{"formula": "GaSe2", "sg": "P-1", "case": "sheet, 4 layers", "xc": "LDA", "remark": "doubtful: the gap is so narrow that the bands may be inverted", "harmonic mean of the directional hole effective masses [mₑ]": 1.033}
{"formula": "Fe4 Ni4 Pt5", "sg": "I4/m, tetragonal", "xc": "PBEsol", "unit-cell edge length a [Å]": 9.462, "c [Å]": 3.689, "crystallographic density D_x [g cm⁻³]": 14.41, "⟨d_NN⟩ [Å]": 2.514, "shortest interatomic distance [Å]": 2.493}
{"formula": "perovskite LuGaO₃", "case": "(100) face, 5.5 Å film", "xc": "SOGGA", "EA [eV]": 3.25}
{"formula": "RuPt2Au", "sg": "R-3m", "xc": "PET-OMAD-S (machine-learned potential)", "lowest ω_opt(Γ) (< 0 if imaginary) [cm-1]": 54.11}
{"formula": "ordered RhNiAs₀.₅P₀.₅", "sg": "P4mm, tetragonal", "xc": "r²SCAN", "unit-cell edge length a [Å]": 3.536, "c [Å]": 5.986}
{"formula": "Fe1 Pd2 Zn1", "sg": "P4/mmm, tetragonal", "xc": "PBEsol", "unit-cell edge length a [Å]": 2.768, "c [Å]": 7.038, "crystallographic density D_x [g cm⁻³]": 10.29, "⟨d_NN⟩ [Å]": 2.631, "shortest interatomic distance [Å]": 2.631}
{"formula": "Ag8 In3 Sr3", "sg": "C2/m, monoclinic", "case": "neutral In vacancy (next to 4 Ag and 4 In), 28-atom cell", "xc": "r²SCAN", "density of states N(E) averaged over approximately E_F ± 0.4 eV [states/eV per atom]": 0.428}
{"formula": "Al1 Ga1 S2 Se1", "sg": "Cm, monoclinic", "case": "(010) face, 5.6 Å film", "xc": "HISS", "remark": "doubtful: the cells may differ in a second way, such as a distortion that only some of them made, so their differences needn't come from the stated change", "ionisation energy [eV]": 7.43}
{"formula": "Ge2 Sc2 Se5", "sg": "Cm, monoclinic", "case": "neutral Sc vacancy (site 1 of 2), 36-atom cell", "xc": "PBEsol", "calculated largest energy gap near the Fermi level [eV]": 0.638, "calculated HOMO-LUMO energy gap ΔE_HL [eV]": 0.000}
{"formula": "NdTlS2", "sg": "R-3m", "xc": "PBEsol+SOC", "calculated VBM–CBM gap [eV]": 0.00}
{"formula": "Pb6S5Te", "sg": "P2/m", "case": "(110) surface, 7.3 Å film", "xc": "r²SCAN", "surface energy [J/m^2]": 0.33}
{"formula": "Cs1 H2 I1", "sg": "Pmmn, orthorhombic", "case": "(100) face, 10.8 Å film", "xc": "PET-OMat-S (machine-learned potential)", "surface energy [J/m^2]": 0.10}
{"formula": "Ni12 Sb3 V1", "sg": "P4/mmm, tetragonal", "xc": "LDA", "density of states N(E) averaged over approximately E_F ± 0.4 eV [states/eV per atom]": 0.878}
{"formula": "Pt1 Sc6 Sn2", "sg": "P31m, trigonal", "xc": "HSE12s", "density of states N(E) averaged over approximately E_F ± 0.4 eV [states/eV per atom]": 0.871}
{"formula": "ordered W₀.₈Mo₀.₂GeSi", "sg": "Cm, monoclinic", "case": "neutral Ge vacancy (next to 2 Ge, 3 Si and 5 W), 30-atom cell, from the pure elements", "xc": "r²SCAN", "defect formation energy [eV]": 1.69}
{"formula": "ordered Mg₀.₅Hg₁.₅OS", "sg": "C2, monoclinic", "xc": "PBEsol", "K_0 [GPa]": 73}
{"formula": "Al8 Cr1", "sg": "I4/mmm, tetragonal", "case": "(001) face, 7.8 Å film", "xc": "r²SCAN", "remark": "doubtful", "electron spin polarization in an energy window around E_F [%]": 4.82}
{"formula": "NbRhCuIn", "sg": "F-43m", "xc": "PET-OMat-S (machine-learned potential)", "remark": "without LO-TO splitting", "maximum zone-center phonon frequency (no LO-TO splitting) [cm-1]": 178}
{"formula": "Hf1 N4 Ti4", "sg": "I4/m, tetragonal", "case": "(001) face, 6.3 Å film", "xc": "r²SCAN+SOC", "workfunction [eV]": 2.59}
{"formula": "Te4 Ti5", "sg": "I4/m, tetragonal", "xc": "LDA", "density of states N(E) averaged over approximately E_F ± 0.4 eV [states/eV per atom]": 0.926}
{"formula": "C3 Co1 P3 Sr3", "sg": "P6₃/m, hexagonal", "xc": "HSE06", "remark": "doubtful", "harmonic mean of the directional hole effective masses [mₑ]": 1.456}
{"formula": "Zr2V3Al", "sg": "R-3m", "case": "Si substituting for Al, 1 in 4", "xc": "GAM", "density of states N(E) averaged over approximately E_F ± 0.4 eV [states/eV per atom]": 1.587}
{"formula": "Bi7 Hf4 Sb1", "sg": "I4̄2m, tetragonal", "xc": "PBEsol", "ΔH_f [eV per atom]": -0.14}
{"formula": "Ga2 Pt1 Zr2", "sg": "P4/mbm, tetragonal", "case": "substitutional vanadium impurity at the Zr site, 1 in 12", "xc": "HSE06", "density of states N(E) averaged over approximately E_F ± 0.4 eV [states/eV per atom]": 0.291, "electron spin polarization in an energy window around E_F [%]": -3.30, "maximum local spin moment [μ_B]": 2.262}